Calculated properties

crystal	symmetry	case	functional	remark	result
amorphous In-Ga mixed oxide with a molar In-to-Ga ratio of 1:1	-	O atom (of a hydroxyl; neighbours In at 2.07 Å (which has 4 O), In at 2.18 Å (5 O); H at 0.981 Å; 0.98 Å from the defect) at interstitial H (charge +1; as a hydroxyl; nearest metals In at 2.6 Å, In at 2.7 Å, Ga at 2.8 Å, In at 2.8 Å and Ga at 2.9 Å), 1 eV broadening, energies calibrated against the measured ZnO peak	r2SCAN with a full core hole	such values missed their lab check; a learned potential made the glass	O K-edge XANES onset energy at σ = 0.25 Mb 532.55 eV; center of gravity of the O K-edge absorption from 528 to 548 eV 539.42 eV; energy of the 1st of 2 peaks in the oxygen K-edge X-ray absorption spectrum 534.6 eV; O K-edge absorption peak energy (2nd of 2 peaks) 538.7 eV
N + Ta system (two neutral atoms in free space)	-	energies in the center-of-mass system, collision at zero impact parameter, lowest state found	scalar-relativistic MP2	not checked against measurements; lacks spin-orbit coupling, which matters here	classical turning point at 1 eV 1.292 Å; classical turning point at 3 eV 1.261 Å; classical turning point at 10 eV 1.179 Å; classical turning point at 30 eV 1.041 Å; classical turning point at 100 eV 0.846 Å
α-cristobalite SiO2(101) with 4.9 single silanols per nm²	-	reaction O-Zr(C5H5)(NMe2)2* + H → O-Zr(C5H5)(NMe2)(NMeCH2)* + H2 (hydrogen abstraction by a radical; following O-H* + ZrCp(NMe2)3 → O-Zr(C5H5)(NMe2)2* + HNMe2; the grafted Zr is bonded to one O of the surface), 1.63 nm² cell	r2SCAN+rVV10	-	ΔZPE (adsorbed reactants → transition state) -0.05 eV; ZPE(TS) − ZPE(separated reactants) -0.05 eV; ΔZPE (separated reactants → separated products) -0.09 eV
thermal ALD cycle ScCl₃ → purge → Al(C₂H₅)₃ → purge for Al₃Sc on the Al/Sc-terminated (111) surface of Al₃Sc	-	doses: 10 Pa for 2 s then 100 Pa for 10 s, with 5 s purges	a mean-field microkinetic model on r2SCAN+rVV10//rev-vdW-DF2 (worse than guessing on published processes)	this model missed its lab check; no growth of Al3Sc, with solid C favoured; that may be false, as this functional puts deposition too far uphill	net number of Al atoms deposited per unit area per cycle at 100 °C 0.00 atoms/nm²; net number of Sc atoms deposited per unit area per cycle at 100 °C 0.00 atoms/nm²
amorphous In-Ga-Zn oxide (In:Ga:Zn = 1:1:2)	-	Ga atom (bonded to 5 O; 3.99 Å from the defect) at interstitial H (charge -1; as a hydroxyl; nearest metals Zn at 2.3 Å, Zn at 2.5 Å, Zn at 2.6 Å, In at 2.9 Å and Zn at 2.9 Å)	r2SCAN	not checked against measurements; a learned potential made the glass; it may ionize in a larger cell; metals trap two of the electrons, and in HSE06 such forms are almost never as stable as charge +1; includes a lasting rearrangement of the glass; without the cell's charged background, about 0.2 eV higher per unit of positive charge; with the core hole its sign may differ	initial-state Ga 1s core-level shift (CLS) from the mean Ga binding energy in the defect-free film 0.32 eV; Ga 1s BE shift (initial state only, same atom, defective minus pristine) 0.17 eV
ordered Hf₀.₅Zr₀.₅O₂	Pc	platinum on the hafnium site (Pt_Hf), net magnetization 1 μB (q = -3), 0 μB (q = -4)	HISS	it has rearranged away from the named sites; one charge is never the lowest (negative U); one vibration describes it poorly; such barriers missed their lab check, and real ones can be far lower	classical e⁻ capture barrier (CCD curve crossing, q_initial = -3) 0.09 eV; Marcus barrier for electron capture in charge state -3 0.01 eV
unsupported (001) nanosheet comprising 6 cationic layers of orthorhombic Pca21-HfO₂	-	polar c axis, 1×2 supercell, 3 OH⁻ adsorbed on the positive surface and as many H⁺ on the negative surface per 52 Å² cell	r2SCAN+rVV10	not checked against measurements	cation sublattice layer spacing L1–L2 (L1 at the positive face of the polarization P) 2.525 Å; cation sublattice layer spacing L2–L3 (L1 at the positive face of the polarization P) 2.531 Å; cation sublattice layer spacing L3–L4 (L1 at the positive face of the polarization P) 2.526 Å; cation sublattice layer spacing L4–L5 (L1 at the positive face of the polarization P) 2.536 Å; cation sublattice layer spacing L5–L6 (L1 at the positive face of the polarization P) 2.523 Å
gaseous GeCl3(NiPr2)⁻	-	doublet, anion of: trichloro(diisopropylamino)germane	ωB97X-D3(BJ)	-	largest chlorine–germanium–nitrogen bond angle 103 deg